{"formula": "a-ZrO2 with a MoSc overlayer", "xc": "DFT (r2SCAN)", "remark": "a learned potential made the glass", "vacuum work function of the electrode cleaved from the insulator [eV]": 3.21, "unrelaxed Wad [J/m^2]": 4.43}
{"formula": "FeAl3Si2(001)/Au(111)", "xc": "r2SCAN+rVV10", "W_sep [J/m^2]": 3.20, "shortest interatomic distance across the interface [angstrom]": 2.44, "contact potential difference Φ(FeAl3Si2) − Φ(Au) [eV]": -0.650}
{"formula": "CaPt4Ga2", "sg": "I4/mmm", "xc": "DFT (r2SCAN)", "cell volume per atom [Å^3/atom]": 17}
{"formula": "P3121 GeO2(10-10) on P-3m1 Er2O2Se(01-11)", "xc": "r2SCAN+rVV10", "W_sep [J/m^2]": 1.43, "shortest interatomic distance across the interface [angstrom]": 1.75, "interface dipole [eV]": 1.21}
{"formula": "a-HfO2 with an AgY overlayer", "xc": "r2SCAN with HSE06 band edges", "remark": "a learned potential made the glass; doubtful", "p-type barrier height [eV]": 4.52}
{"formula": "monolayer α-In2Se3 (octahedral In down) on Au(110)", "xc": "r2SCAN+rVV10", "work per unit area to rigidly separate the interface [J/m^2]": 0.914, "interfacial spacing [angstrom]": 2.32, "WF of the contact [eV]": 5.01, "vacuum level shift on adding the 2D layer [eV]": -1.13}
{"formula": "1L-MoSi2N4/1L-BiTeI", "xc": "r2SCAN+rVV10", "interface binding energy [meV Å⁻²]": 14.2, "interlayer spacing [angstrom]": 3.51, "interface dipole [eV]": -0.0789}
{"formula": "film of SiSe2(010) on orthorhombic SrZrO3(010)", "xc": "r2SCAN+rVV10 with HSE06 band edges", "VBO (SiSe2 − SrZrO3) [eV]": -0.176, "CBO (SiSe2 − SrZrO3) [eV]": -2.82}
{"formula": "In0.6875Al0.3125Sb/In0.75Ga0.25Sb grown on In0.875Ga0.125Sb(001)", "xc": "HSE06+SOC", "remark": "a layer has next to no gap", "CBO (In0.75Ga0.25Sb − In0.6875Al0.3125Sb) [eV]": -0.421, "VBO (In0.6875Al0.3125Sb − In0.75Ga0.25Sb) [eV]": -0.118, "calculated band gap Eg of In0.6875Al0.3125Sb [eV]": 0.539, "calculated band gap Eg of In0.75Ga0.25Sb [eV]": 0.000850}
{"formula": "Cu2SnTe3(121)/LaZn5(0001)", "xc": "r2SCAN+rVV10", "W_sep [J/m^2]": 1.65, "shortest interatomic distance across the interface [angstrom]": 2.62, "contact potential difference Φ(Cu2SnTe3) − Φ(LaZn5) [eV]": 0.972}
{"formula": "film of CaMg2Sb2(0001) on rhombohedral Al2O3(0001)", "xc": "r2SCAN+rVV10 with HSE06 band edges", "VBO (CaMg2Sb2 − Al2O3) [eV]": 4.62, "CBO (CaMg2Sb2 − Al2O3) [eV]": -2.40}
{"formula": "Mo(110)/LaOBr(001) (matlockite structure) interface", "xc": "r2SCAN+rVV10 with HSE06 band edges", "n-type barrier height [eV]": 1.21}
{"formula": "film of InSe(0001) [P-6m2] on PoO2(111)", "xc": "r2SCAN+rVV10 with HSE06 band edges", "VBO (InSe − PoO2) [eV]": 0.894}
{"formula": "Sr3Al2Sn2", "sg": "Immm", "xc": "DFT (r2SCAN)", "E_f [eV atom⁻¹]": -0.6}
{"formula": "GaAs0.4375Sb0.5625/In0.6875Ga0.3125As on InP(110)", "xc": "HSE06+SOC", "CBO (In0.6875Ga0.3125As − GaAs0.4375Sb0.5625) [eV]": -0.566, "VBO (GaAs0.4375Sb0.5625 − In0.6875Ga0.3125As) [eV]": 0.372, "calculated band gap Eg of GaAs0.4375Sb0.5625 [eV]": 0.695, "calculated band gap Eg of In0.6875Ga0.3125As [eV]": 0.500}
{"formula": "GaAs0.0625Sb0.9375/In0.5Ga0.5As grown on InP(001)", "xc": "HSE06+SOC", "CBO (In0.5Ga0.5As − GaAs0.0625Sb0.9375) [eV]": -0.807, "VBO (GaAs0.0625Sb0.9375 − In0.5Ga0.5As) [eV]": 0.771, "calculated band gap Eg of GaAs0.0625Sb0.9375 [eV]": 0.688, "calculated band gap Eg of In0.5Ga0.5As [eV]": 0.652}